Simulation summary

When BaCa₂La in R3m, No. 160 is calculated with r2SCAN meta-GGA, the reflectivity for light of wavelength 450 nm is 60 %, the reflectivity for light of wavelength 550 nm is 57 %, the reflectivity for light of wavelength 633 nm is 59 % and the reflectivity for light of wavelength 650 nm is 59 %.
We ran r2SCAN meta-GGA on BaIn3Al in I4mm and found that its reflectivity for light of wavelength 450 nm is 66 %, its reflectivity for light of wavelength 550 nm is 61 %, its reflectivity for light of wavelength 633 nm is 59 % and its reflectivity for light of wavelength 650 nm is 58 %.
When Ti₂Mo in Pnma, No. 62 is calculated with r2SCAN meta-GGA, the reflectivity for light of wavelength 450 nm is 57 %, the reflectivity for light of wavelength 550 nm is 57 %, the reflectivity for light of wavelength 633 nm is 60 % and the reflectivity for light of wavelength 650 nm is 60 %.
We ran r2SCAN meta-GGA on Tl₂AgF₆ in P4₂/mnm, No. 136 and found that its reflectivity for light of wavelength 450 nm is 2 %, its reflectivity for light of wavelength 550 nm is 12 %, its reflectivity for light of wavelength 633 nm is 7 % and its reflectivity for light of wavelength 650 nm is 7 %.
When CrV₂O₆ in P4₂/mnm, No. 136 is calculated with r²SCAN+U, the reflectivity for light of wavelength 450 nm is 21 %, the reflectivity for light of wavelength 550 nm is 21 %, the reflectivity for light of wavelength 633 nm is 24 % and the reflectivity for light of wavelength 650 nm is 23 %.
We ran r2SCAN meta-GGA on RhPd₃B₂ in C2/m, No. 12 and found that its reflectivity for light of wavelength 450 nm is 46 %, its reflectivity for light of wavelength 550 nm is 50 %, its reflectivity for light of wavelength 633 nm is 52 % and its reflectivity for light of wavelength 650 nm is 53 %.
When Au₃In₂Si in Cmcm, No. 63 is calculated with r2SCAN meta-GGA, the reflectivity for light of wavelength 450 nm is 74 %, the reflectivity for light of wavelength 550 nm is 75 %, the reflectivity for light of wavelength 633 nm is 74 % and the reflectivity for light of wavelength 650 nm is 74 %.
We ran r²SCAN+rVV10 on BaTi₈S₁₆ in P3̄m1, No. 164 and found that its reflectivity for light of wavelength 450 nm is 23 %, its reflectivity for light of wavelength 550 nm is 39 %, its reflectivity for light of wavelength 633 nm is 35 % and its reflectivity for light of wavelength 650 nm is 36 %.
We ran r2SCAN meta-GGA on Sc6SiBi2 in P-62m and found that its reflectivity for light of wavelength 450 nm is 41 %, its reflectivity for light of wavelength 550 nm is 39 %, its reflectivity for light of wavelength 633 nm is 45 % and its reflectivity for light of wavelength 650 nm is 47 %.
We ran r2SCAN meta-GGA on Zr₂Ni₃Si₄ in Cmce, No. 64 and found that its reflectivity for light of wavelength 450 nm is 46 %, its reflectivity for light of wavelength 550 nm is 46 %, its reflectivity for light of wavelength 633 nm is 49 % and its reflectivity for light of wavelength 650 nm is 49 %.
When Y2OS in P4/nmm is calculated with r2SCAN meta-GGA, the reflectivity for light of wavelength 450 nm is 44 %, the reflectivity for light of wavelength 550 nm is 35 %, the reflectivity for light of wavelength 633 nm is 46 % and the reflectivity for light of wavelength 650 nm is 50 %.
When CuAg₇ in R3̄m, No. 166 is calculated with r2SCAN meta-GGA, the reflectivity for light of wavelength 450 nm is 77 %, the reflectivity for light of wavelength 550 nm is 90 %, the reflectivity for light of wavelength 633 nm is 95 % and the reflectivity for light of wavelength 650 nm is 96 %.
We ran r2SCAN meta-GGA on La₂Ag₂Zn₁₅ in R3̄m, No. 166 and found that its reflectivity for light of wavelength 450 nm is 66 %, its reflectivity for light of wavelength 550 nm is 65 %, its reflectivity for light of wavelength 633 nm is 64 % and its reflectivity for light of wavelength 650 nm is 64 %.
We ran r2SCAN meta-GGA on La₂Au₄Ga₃Bi in P4̄m2, No. 115 and found that its reflectivity for light of wavelength 450 nm is 51 %, its reflectivity for light of wavelength 550 nm is 58 %, its reflectivity for light of wavelength 633 nm is 57 % and its reflectivity for light of wavelength 650 nm is 57 %.
When LaRuSn in Pnma, No. 62 is calculated with r2SCAN meta-GGA, the reflectivity for light of wavelength 450 nm is 48 %, the reflectivity for light of wavelength 550 nm is 43 %, the reflectivity for light of wavelength 633 nm is 45 % and the reflectivity for light of wavelength 650 nm is 47 %.
When YCu2Si2 in I4/mmm is calculated with r2SCAN meta-GGA, the reflectivity for light of wavelength 450 nm is 49 %, the reflectivity for light of wavelength 550 nm is 47 %, the reflectivity for light of wavelength 633 nm is 52 % and the reflectivity for light of wavelength 650 nm is 52 %.
We ran r2SCAN meta-GGA on NiPd₃ in Pmm2, No. 25 and found that its reflectivity for light of wavelength 450 nm is 61 %, its reflectivity for light of wavelength 550 nm is 64 %, its reflectivity for light of wavelength 633 nm is 67 % and its reflectivity for light of wavelength 650 nm is 67 %.
When PdPt₆B₃ in P1, No. 1 is calculated with r2SCAN meta-GGA, the reflectivity for light of wavelength 450 nm is 52 %, the reflectivity for light of wavelength 550 nm is 54 %, the reflectivity for light of wavelength 633 nm is 56 % and the reflectivity for light of wavelength 650 nm is 57 %.
When La₅NiIn₂ in Pbam, No. 55 is calculated with r2SCAN meta-GGA, the reflectivity for light of wavelength 450 nm is 53 %, the reflectivity for light of wavelength 550 nm is 57 %, the reflectivity for light of wavelength 633 nm is 54 % and the reflectivity for light of wavelength 650 nm is 55 %.
When YSn3 in Amm2 is calculated with r2SCAN meta-GGA, the reflectivity for light of wavelength 450 nm is 67 %, the reflectivity for light of wavelength 550 nm is 69 %, the reflectivity for light of wavelength 633 nm is 68 % and the reflectivity for light of wavelength 650 nm is 68 %.
When RhPd3Si2 in Pmc21 is calculated with r2SCAN meta-GGA, the reflectivity for light of wavelength 450 nm is 47 %, the reflectivity for light of wavelength 550 nm is 50 %, the reflectivity for light of wavelength 633 nm is 51 % and the reflectivity for light of wavelength 650 nm is 52 %.
We ran r2SCAN meta-GGA on Sc₂AuGa in P4/mmm, No. 123 and found that its reflectivity for light of wavelength 450 nm is 45 %, its reflectivity for light of wavelength 550 nm is 51 %, its reflectivity for light of wavelength 633 nm is 54 % and its reflectivity for light of wavelength 650 nm is 55 %.
When Sm₅Ge₃C in P6₃/mcm, No. 193 is calculated with r2SCAN meta-GGA, the reflectivity for light of wavelength 450 nm is 42 %, the reflectivity for light of wavelength 550 nm is 46 %, the reflectivity for light of wavelength 633 nm is 42 % and the reflectivity for light of wavelength 650 nm is 41 %.
We ran r2SCAN meta-GGA on NbPd₉Bi₂ in P4/mmm, No. 123 and found that its reflectivity for light of wavelength 450 nm is 57 %, its reflectivity for light of wavelength 550 nm is 63 %, its reflectivity for light of wavelength 633 nm is 64 % and its reflectivity for light of wavelength 650 nm is 64 %.
We ran r2SCAN meta-GGA on Sr2Au3InGa4 in P-4m2 and found that its reflectivity for light of wavelength 450 nm is 53 %, its reflectivity for light of wavelength 550 nm is 66 %, its reflectivity for light of wavelength 633 nm is 59 % and its reflectivity for light of wavelength 650 nm is 58 %.
When AcMg₄In₂ in R3̄m, No. 166 is calculated with r2SCAN meta-GGA, the reflectivity for light of wavelength 450 nm is 68 %, the reflectivity for light of wavelength 550 nm is 65 %, the reflectivity for light of wavelength 633 nm is 63 % and the reflectivity for light of wavelength 650 nm is 62 %.
We ran r2SCAN meta-GGA on Zr2ZnIn3 in Cmmm and found that its reflectivity for light of wavelength 450 nm is 51 %, its reflectivity for light of wavelength 550 nm is 51 %, its reflectivity for light of wavelength 633 nm is 50 % and its reflectivity for light of wavelength 650 nm is 50 %.
We ran r2SCAN meta-GGA on Y₃RhPt₂Zn₂In in Amm2, No. 38 and found that its reflectivity for light of wavelength 450 nm is 49 %, its reflectivity for light of wavelength 550 nm is 42 %, its reflectivity for light of wavelength 633 nm is 53 % and its reflectivity for light of wavelength 650 nm is 55 %.
When LaAg₅ in P6/mmm, No. 191 is calculated with r2SCAN meta-GGA, the reflectivity for light of wavelength 450 nm is 52 %, the reflectivity for light of wavelength 550 nm is 57 %, the reflectivity for light of wavelength 633 nm is 60 % and the reflectivity for light of wavelength 650 nm is 61 %.
We ran r2SCAN meta-GGA on Rh₉IrZn₂ in P4/mmm, No. 123 and found that its reflectivity for light of wavelength 450 nm is 71 %, its reflectivity for light of wavelength 550 nm is 76 %, its reflectivity for light of wavelength 633 nm is 78 % and its reflectivity for light of wavelength 650 nm is 79 %.
We ran r2SCAN meta-GGA on V₂MoRh in P4/mmm, No. 123 and found that its reflectivity for light of wavelength 450 nm is 60 %, its reflectivity for light of wavelength 550 nm is 64 %, its reflectivity for light of wavelength 633 nm is 67 % and its reflectivity for light of wavelength 650 nm is 68 %.
When Y₃Rh₂Ag in P4/mmm, No. 123 is calculated with r2SCAN meta-GGA, the reflectivity for light of wavelength 450 nm is 36 %, the reflectivity for light of wavelength 550 nm is 44 %, the reflectivity for light of wavelength 633 nm is 55 % and the reflectivity for light of wavelength 650 nm is 57 %.